reaction Rh(MeCp)* + H* → Rh* + MeCpH* on Rh(211), MeCpH: 1-methylcyclopentadiene | harmonic transition-state theory on optB88-vdW//rev-vdW-DF2 (remark: the same calculation in rev-vdW-DF2 missed its lab check on barriers; an adsorbate's ring lies on the surface, and has nearly left its metal; the saddle is only one stage's, and another may be higher; the barrier may be too low, as DFT didn't follow the whole path; DFT didn't follow the whole path) | log10(kf/s⁻¹) at 200 °C, per site at unit coverages: -3.8 | log10(kf/s⁻¹) at 300 °C, per site at unit coverages: -1.1 | log10(kf/s⁻¹) at 400 °C, per site at unit coverages: 0.9
hydroxylated (0001)-oriented α-Al2O3 slab with 5.1 singly coordinated and 5.1 bridging OH groups per nm², O atom (bonded to H and C; accepting an H bond from O, donating an H bond to O) of intact adsorbed acetic acid, coverage 0.73 per nm² | HSE06 ΔSCF on r²SCAN+rVV10 geometries (remark: a bond of the surface opens) | EB(O 1s) (adsorbate-free surface E_vac = 0, calibrated to one experimental line): 540.05 eV | O 1s BE shift from the substrate signal: 3.56 eV
TiN(111), with a full layer of NH in the places of the next N, C atom (in CH3O3S, which has no bond to the surface; bonded to 3 H and S) of reacted MeSO3H (split into CH3O3S (with no bond to the surface) and H (on N)), coverage 1.08 per nm² | r²SCAN ΔSCF on r²SCAN+rVV10 geometries (remark: its lab check passed, but had no case like this; an idealized termination; other products may be lower; the hole is probably overscreened in this small cell; a charge-transfer final state, so the main line may lie higher) | C 1s binding energy (referenced to the Fermi level, calibrated to one measured line): 286.25 eV
amorphous indium gallium zinc oxide with an atomic ratio of In:Ga:Zn = 2:1:2, Ga atom (bonded to 4 O; 3.55 Å from the defect) (the lower in coupling of 2 such) at an O vacancy with one H 2.2 Å away (charge -1; as H on metal; the missing O was bonded to 2 In and 1 Zn; the metals nearest to the vacant site are Zn at 1.7 Å, In at 2.0 Å, In at 2.4 Å, Zn at 2.9 Å and Ga at 3.5 Å) | HSE06 on r²SCAN geometries (remark: such values missed their lab check; a learned potential made the glass; metals trap two of the electrons, and in HSE06 such forms are almost never as stable as charge +1) | ⁷¹Ga quadrupolar coupling constant C_Q: -20.6 MHz
decomposition of Ta(CH3)3Cl2* to Ta(CH2)(CH3)2Cl2* + H* over aluminum-terminated Al3Ta(110) with preadsorbed chlorine (7.2 atoms/nm²), 1.4 nm² cell | optB88-vdW//rev-vdW-DF2 (remark: the same calculation in rev-vdW-DF2 missed its lab check on clean surfaces' barriers; the surface itself rearranges; the layer rearranges into a lower form than its reference; the layer has a lower arrangement that the search missed; counts from the reactant's rearranged layer; may include a further rebuilding of the surface; a lower path may have been missed) | forward barrier Ea,fwd, referenced to the adsorbed reactant: 1.74 eV
adsorbate-free W (110) facet, surface W atom (bonded to H and 10 W, and to Si of the adsorbate; level with the adsorbate-free surface's top heavy atom; one of 3 alike) beside intact adsorbed SiH4, coverage 0.88 per nm² | PBEsol ΔSCF on r²SCAN+rVV10 geometries (remark: its lab check passed, but had no case like this; partly dissociated, with a bond stretched by over 18%; at best metastable, as a reacted form is lower) | W 4f7/2 binding energy (referenced to the Fermi level, calibrated to one measured line): 31.10 eV | W 4f7/2 BE shift from the substrate signal: -0.29 eV
amorphous HfO2 with 6.7 OH per nm², surface O atom (bonded to 2 H and Hf; donating an H bond to O; 1.2 Å below the adsorbate-free surface's top heavy atom) beside reacted GeCl4 (split into Cl3Ge (on O) and Cl (on Hf)), coverage 0.84 per nm² | r²SCAN+rVV10 (remark: one small patch, and a learned potential made the glass; other products may be lower) | shortest O–H bond: 0.96 Å | maximum O–H bond length: 1.04 Å | O-Hf bond distance: 2.17 Å | donated H-bond length (H···O): 1.46 Å
ruthenium aluminide in No. 221, chromium diffusing by the vacancy mechanism, on Al's site, paired with a vacancy of Al | PBEsol on r²SCAN geometries (remark: the same calculation in r2SCAN missed its lab check; the vacancy wasn't relaxed in its final electronic state) | activation energy for diffusion with a frozen-in vacancy concentration: 3.51 eV
a-In-Ga-O (cation ratio In:Ga = 1:2), O atom (bonded to 3 Ga; 3.04 Å from the defect) at an O vacancy (charge 0; the missing O was bonded to 1 In and 2 Ga; nearest metals Ga at 1.5 Å, In at 1.9 Å, Ga at 2.4 Å, In at 3.2 Å and Ga at 3.6 Å) | LAK on r²SCAN geometries (remark: such values missed their lab check; a learned potential made the glass) | ¹⁷O NMR quadrupolar coupling parameter C_Q: 5.12 MHz
HCl/hydroxylated m-ZrO2(001), θ(HCl) = 0.9 nm⁻², bridging OH before adsorption 7.5 nm⁻², removal of one surface atom as H2O(g), 1.07 nm² cell | r²SCAN+rVV10 (remark: not checked against measurements; an upper bound) | removal energy at the easiest site found, with any ligands taken from the surface: 1.91 eV
gaseous SnFBr3, name: tribromofluorotin | binary-encounter-Bethe (BEB) theory on G0W0 levels//ωB97X-D3(BJ) (remark: not checked against measurements) | electron energy at the ionization cross section maximum: 67 eV
bare (111)-oriented Ir, band of the in-plane vibration of H bonded to three Ir (the 2nd highest in wavenumber of 3 such; one mode per cell) at the reacting site after the step SiH3* → SiH2* + H* (earlier: SiH4 dissociates at its bond to H), 1.0 nm² cell | DFT-PBEsol (remark: such values missed their lab check in r2SCAN+rVV10; one H had left the Si atom beforehand, which the equation doesn't show; the product may have lower forms) | harmonic vibrational frequency: 510 cm⁻¹